First-principles data

SiO$_2$ (amorphous, ordinary density, from bond switching), one N2 molecule, one amorphous cell, at its Si7O7 ring bottleneck, nearest atom 2.38 Å from the center in the gas-free matrix, minimum penetrant–matrix distance N–O 2.53 Å / transition-state theory on r2SCAN+rVV10 (remark: this method missed its lab check on average over such films; the glass is a bond-switching model; uncertain by an order of magnitude or more; this model of silica is too open, and so too permeable) / decadic logarithm of the gas permeability coefficient in mol·m⁻¹·s⁻¹·Pa⁻¹ for that cell at infinite dilution and 25 °C: -28.5 / decadic logarithm of the gas permeability coefficient in mol·m⁻¹·s⁻¹·Pa⁻¹ for that cell at infinite dilution and 200 °C: -23.6 / decadic logarithm of the gas permeability coefficient in mol·m⁻¹·s⁻¹·Pa⁻¹ for that cell at infinite dilution and 400 °C: -21.1 / decadic logarithm of the gas permeability coefficient in mol·m⁻¹·s⁻¹·Pa⁻¹ for that cell at infinite dilution and 900 °C: -18.5
B- and P-doped silica glass with B:P:Si = 3:2:14 (simulated as Si$_{28}$B$_6$P$_4$O$_{75}$), one CO2 molecule / transition-state theory on PBE0-D3(BJ) on r2SCAN+rVV10 geometries (remark: not checked against measurements; the glass is a bond-switching model; uncertain by an order of magnitude or more; a real film may be far more permeable) / decadic logarithm of the gas permeability coefficient in mol/(m s Pa), low-concentration limit, 200 °C, median of 5 model cells: -26.8 / decadic logarithm of the gas permeability coefficient in mol/(m s Pa), low-concentration limit, 400 °C, median of 5 model cells: -23.5 / decadic logarithm of the gas permeability coefficient in mol/(m s Pa), low-concentration limit, 900 °C, median of 5 model cells: -20.0
amorphous SiO2 with one OH group to six Si (modelled as Si36O75H6), one Xe atom, at one cell's bottleneck, in a ring of 9 Si and 9 O atoms, centred 0.57 Å from the nearest atom of the undisturbed glass, closest contact Xe to H 2.67 Å / transition-state theory on r2SCAN+rVV10 (remark: not checked against measurements; the glass is a bond-switching model; uncertain by an order of magnitude or more; a real film may be far more permeable) / decadic logarithm of the gas permeability coefficient in mol·m⁻¹·s⁻¹·Pa⁻¹ for that cell at infinite dilution and 25 °C: -65.1 / decadic logarithm of the gas permeability coefficient in mol·m⁻¹·s⁻¹·Pa⁻¹ for that cell at infinite dilution and 200 °C: -46.4 / decadic logarithm of the gas permeability coefficient in mol·m⁻¹·s⁻¹·Pa⁻¹ for that cell at infinite dilution and 400 °C: -37.0
Si$_{32}$C$_{16}$O$_{48}$H$_{32}$ supercell representing OSG (SiCOH) with one CH$_2$ bridge per three oxygen bridges, one HF molecule, at the bottleneck of one simulation cell, centered 2.26 Å from the nearest atom of the unperturbed glass, shortest guest–host contact H···H 1.99 Å / transition-state theory on r2SCAN+rVV10 (remark: not checked against measurements; the glass is a bond-switching model; uncertain by an order of magnitude or more; a real film may be far more permeable) / decadic logarithm of the gas permeability coefficient in mol·m⁻¹·s⁻¹·Pa⁻¹ for that cell at infinite dilution and 200 °C: -11.1 / decadic logarithm of the gas permeability coefficient in mol·m⁻¹·s⁻¹·Pa⁻¹ for that cell at infinite dilution and 400 °C: -11.8
HfAl$_2$O$_5$ (amorphous), one H2O molecule, at the migration bottleneck of one glass model, centred 1.72 Å from the nearest atom before gas insertion, tightest contact 1.45 Å from guest H to host O / transition-state theory on r2SCAN+rVV10 (remark: not checked against measurements; a learned potential made the glass; bonds of the glass change; may hold only below about 10^-1 Pa; for the intact gas, which may also react with the glass; the gas reacts beyond the saddle; uncertain by an order of magnitude or more; a real film may be far more permeable) / decadic logarithm of the gas permeability coefficient in mol·m⁻¹·s⁻¹·Pa⁻¹ for that cell at infinite dilution and 25 °C: -50.4
glassy phosphosilicate network of composition Si$_{32}$P$_4$O$_{74}$ with 0.125 P atoms per Si, one HCl molecule / transition-state theory on r2SCAN+rVV10 (remark: not checked against measurements; the glass is a bond-switching model; may hold only below about 10^5 Pa; for the intact gas, which may also react with the glass; uncertain by an order of magnitude or more; a real film may be far more permeable; in some cells a lower path may be missing) / decadic logarithm of the gas permeability coefficient in mol/(m s Pa), low-concentration limit, 25 °C, median of 5 model cells: -34.4
non-crystalline silicon oxycarbide containing 9 atom % C but no H (simulation cell Si$_{42}$C$_{10}$O$_{64}$), one CO2 molecule / transition-state theory on rev-vdW-DF2 on r2SCAN+rVV10 geometries (remark: not checked against measurements; the glass is a bond-switching model; for the intact gas, which may also react with the glass; uncertain by an order of magnitude or more; a real film may be far more permeable; in some cells one of the path's saddles is unconfirmed, so the barrier may be too low) / decadic logarithm of the gas permeability coefficient in mol/(m s Pa), low-concentration limit, 200 °C, median of 5 model cells: -21.9 / decadic logarithm of the gas permeability coefficient in mol/(m s Pa), low-concentration limit, 400 °C, median of 5 model cells: -19.9 / decadic logarithm of the gas permeability coefficient in mol/(m s Pa), low-concentration limit, 900 °C, median of 5 model cells: -17.8
a-SiBCN (8 at.% H, Si$_{28}$B$_{24}$N$_{54}$C$_8$H$_{10}$ supercell), one CO2 molecule, at the migration bottleneck of one glass model, centred 2.43 Å from the nearest atom before gas insertion, tightest contact 1.92 Å from guest O to host H / transition-state theory on r2SCAN+rVV10 (remark: not checked against measurements; the glass is a bond-switching model; may hold only below about 10^3 Pa; for the intact gas, which may also react with the glass; the gas reacts beyond the saddle; uncertain by an order of magnitude or more; a real film may be far more permeable) / decadic logarithm of the gas permeability coefficient in mol·m⁻¹·s⁻¹·Pa⁻¹ for that cell at infinite dilution and 25 °C: -24.5
fluorinated silicate glass (SiOF) containing 7 at.% F (Si$_{36}$F$_8$O$_{68}$ cell), one HCl molecule / transition-state theory on r2SCAN+rVV10 (remark: not checked against measurements; the glass is a bond-switching model; may hold only below about 10^5 Pa; uncertain by an order of magnitude or more; a real film may be far more permeable) / decadic logarithm of the gas permeability coefficient in mol/(m s Pa), low-concentration limit, 25 °C, median of 5 model cells: -25.9
amorphous SiOCN with 11% H (modelled as Si40O40N18C10H14), one H2 molecule, at one cell's bottleneck, in a ring of 7 Si, 2 N and 5 O atoms, centred 1.76 Å from the nearest atom of the undisturbed glass, closest contact H to O 2.10 Å / transition-state theory on r2SCAN+rVV10 (remark: not checked against measurements; the glass is a bond-switching model; uncertain by an order of magnitude or more; a real film may be far more permeable) / decadic logarithm of the gas permeability coefficient in mol·m⁻¹·s⁻¹·Pa⁻¹ for that cell at infinite dilution and 25 °C: -31.0 / decadic logarithm of the gas permeability coefficient in mol·m⁻¹·s⁻¹·Pa⁻¹ for that cell at infinite dilution and 200 °C: -24.4 / decadic logarithm of the gas permeability coefficient in mol·m⁻¹·s⁻¹·Pa⁻¹ for that cell at infinite dilution and 400 °C: -21.0
Ta$_2$O$_5$ (amorphous), one H2 molecule / transition-state theory on rev-vdW-DF2 on r2SCAN+rVV10 geometries (remark: not checked against measurements; a learned potential made the glass; uncertain by an order of magnitude or more; a real film may be far more permeable; in some cells a lower path may be missing, or the top is approximate, as no saddle converged) / decadic logarithm of the gas permeability coefficient in mol/(m s Pa), low-concentration limit, 25 °C, median of 5 model cells: -36.5 / decadic logarithm of the gas permeability coefficient in mol/(m s Pa), low-concentration limit, 200 °C, median of 5 model cells: -28.1 / decadic logarithm of the gas permeability coefficient in mol/(m s Pa), low-concentration limit, 400 °C, median of 5 model cells: -23.8
porous carbon-doped oxide (SiCOH) with a methyl-to-silicon ratio of 2:3 (Si$_{27}$C$_{18}$O$_{45}$H$_{54}$ supercell), one CH4 molecule, at the bottleneck of one simulation cell, centered 2.71 Å from the nearest atom of the unperturbed glass, shortest guest–host contact H···H 2.41 Å / transition-state theory on r2SCAN+rVV10 (remark: not checked against measurements; the glass is a bond-switching model; the gas only turns or shifts at the saddle; one of the path's saddles is unconfirmed, so the barrier may be too low; a lower path may be missing; uncertain by an order of magnitude or more; a real film may be far more permeable) / decadic logarithm of the gas permeability coefficient in mol·m⁻¹·s⁻¹·Pa⁻¹ for that cell at infinite dilution and 25 °C: -12.0 / decadic logarithm of the gas permeability coefficient in mol·m⁻¹·s⁻¹·Pa⁻¹ for that cell at infinite dilution and 200 °C: -12.3 / decadic logarithm of the gas permeability coefficient in mol·m⁻¹·s⁻¹·Pa⁻¹ for that cell at infinite dilution and 400 °C: -12.3
Si$_4$O$_5$N$_2$ (amorphous), one CH4 molecule, bottleneck geometry for a single cell: centre to nearest atom of the empty glass 1.9 Å, ring composition 8 Si, 3 N and 5 O, shortest guest–glass separation H···O 2.10 Å / transition-state theory on r2SCAN+rVV10 (remark: not checked against measurements; a learned potential made the glass; uncertain by an order of magnitude or more; a real film may be far more permeable) / decadic logarithm of the gas permeability coefficient in mol·m⁻¹·s⁻¹·Pa⁻¹ for that cell at infinite dilution and 25 °C: -44.8 / decadic logarithm of the gas permeability coefficient in mol·m⁻¹·s⁻¹·Pa⁻¹ for that cell at infinite dilution and 200 °C: -33.9 / decadic logarithm of the gas permeability coefficient in mol·m⁻¹·s⁻¹·Pa⁻¹ for that cell at infinite dilution and 400 °C: -28.4 / decadic logarithm of the gas permeability coefficient in mol·m⁻¹·s⁻¹·Pa⁻¹ for that cell at infinite dilution and 900 °C: -22.6
HfSiO$_4$ (amorphous), one Ne atom / transition-state theory on r2SCAN+rVV10 (remark: not checked against measurements; a learned potential made the glass; uncertain by an order of magnitude or more; a real film may be far more permeable; in some cells the top is approximate, as no saddle converged) / decadic logarithm of the gas permeability coefficient in mol/(m s Pa), low-concentration limit, 25 °C, median of 5 model cells: -27.0 / decadic logarithm of the gas permeability coefficient in mol/(m s Pa), low-concentration limit, 200 °C, median of 5 model cells: -22.2 / decadic logarithm of the gas permeability coefficient in mol/(m s Pa), low-concentration limit, 400 °C, median of 5 model cells: -19.7 / decadic logarithm of the gas permeability coefficient in mol/(m s Pa), low-concentration limit, 900 °C, median of 5 model cells: -17.2
OSG (SiCOH) with one methyl group per three Si atoms (modeled as Si$_{30}$C$_{10}$O$_{55}$H$_{30}$), one CO2 molecule / transition-state theory on PBE0-D3(BJ) on r2SCAN+rVV10 geometries (remark: not checked against measurements; the glass is a bond-switching model; may hold only below about 10^5 Pa; uncertain by an order of magnitude or more; a real film may be far more permeable; in some cells one of the path's saddles is unconfirmed, so the barrier may be too low) / decadic logarithm of the gas permeability coefficient in mol/(m s Pa), low-concentration limit, 25 °C, median of 5 model cells: -21.4
hydrogenated amorphous carbon with 36 atomic percent hydrogen (simulated as C$_{96}$H$_{54}$), one NH3 molecule, at the bottleneck of one simulation cell, centered 1.77 Å from the nearest atom of the unperturbed glass, shortest guest–host contact H···H 1.65 Å / transition-state theory on r2SCAN+rVV10 (remark: not checked against measurements; the glass is a bond-switching model; may hold only below about 10^4 Pa; for the intact gas, which may also react with the glass; uncertain by an order of magnitude or more; a real film may be far more permeable) / decadic logarithm of the gas permeability coefficient in mol·m⁻¹·s⁻¹·Pa⁻¹ for that cell at infinite dilution and 25 °C: -36.4